First-principles data

CoRu in Pmma, isolated Cu impurity by r2SCAN => solution energy of Cu 0.36 eV, solution energy of Cu at the solubility limit 0.36 eV, change in crystal volume on incorporating a single copper impurity 1.4 Å^3, enthalpy of solution at saturation relative to that from the pure element 0.00 eV
Ti4MoC5 in R-3m, dilute Cu solute by r2SCAN => solution energy of Cu 1.55 eV, solution energy of Cu at the solubility limit 1.55 eV, change in crystal volume on incorporating a single copper impurity 9.5 Å^3, enthalpy of solution at saturation relative to that from the pure element 0.00 eV
NbMo5 in Cmmm, isolated Cu impurity by r2SCAN => solution energy of Cu 1.27 eV, solution energy of Cu at the solubility limit 1.27 eV, change in crystal volume on incorporating a single copper impurity -5.3 Å^3, enthalpy of solution at saturation relative to that from the pure element 0.00 eV
Ru3Rh2 in P21/m, dilute Cu solute by r2SCAN => solution energy of Cu 0.39 eV, solution energy of Cu at the solubility limit 0.39 eV, change in crystal volume on incorporating a single copper impurity -1.2 Å^3, enthalpy of solution at saturation relative to that from the pure element 0.00 eV
Co3NiSi8 in Pm-3m, isolated Cu impurity by r2SCAN => solution energy of Cu -0.01 eV, solution energy of Cu at the solubility limit 0.09 eV, change in crystal volume on incorporating a single copper impurity 2.5 Å^3, enthalpy of solution at saturation relative to that from the pure element 0.10 eV
γ-Nb5Si3, isolated Cu impurity by r2SCAN => solution energy of Cu 0.65 eV, solution energy of Cu at the solubility limit 0.72 eV, change in crystal volume on incorporating a single copper impurity -0.1 Å^3, enthalpy of solution at saturation relative to that from the pure element 0.07 eV
Zr6C5 in C2/m, isolated Cu impurity by r2SCAN => solution energy of Cu 1.77 eV, solution energy of Cu at the solubility limit 1.94 eV, change in crystal volume on incorporating a single copper impurity 9.4 Å^3, enthalpy of solution at saturation relative to that from the pure element 0.16 eV
Nb3C in Pmmn, dilute Cu solute by r2SCAN => solution energy of Cu 2.07 eV, solution energy of Cu at the solubility limit 2.10 eV, change in crystal volume on incorporating a single copper impurity -4.6 Å^3, enthalpy of solution at saturation relative to that from the pure element 0.03 eV
Sc3Hf5N8 in R-3m, dilute Cu solute by PBEsol => solution energy of Cu 1.52 eV, solution energy of Cu at the solubility limit 1.52 eV, change in crystal volume on incorporating a single copper impurity -1.0 Å^3, enthalpy of solution at saturation relative to that from the pure element 0.00 eV
L12 TaIr3 in Pm-3m, isolated Cu impurity by r2SCAN => solution energy of Cu 0.48 eV, solution energy of Cu at the solubility limit 0.48 eV, change in crystal volume on incorporating a single copper impurity -1.6 Å^3, enthalpy of solution at saturation relative to that from the pure element 0.00 eV
Ti4GeSi3 in P21/m, isolated Cu impurity by r2SCAN => solution energy of Cu 0.88 eV, solution energy of Cu at the solubility limit 1.00 eV, change in crystal volume on incorporating a single copper impurity 0.8 Å^3, enthalpy of solution at saturation relative to that from the pure element 0.12 eV
Hf3Fe8Sn in R3m, isolated Cu impurity by r2SCAN => solution energy of Cu 0.32 eV, solution energy of Cu at the solubility limit 0.36 eV, change in crystal volume on incorporating a single copper impurity 1.7 Å^3, enthalpy of solution at saturation relative to that from the pure element 0.04 eV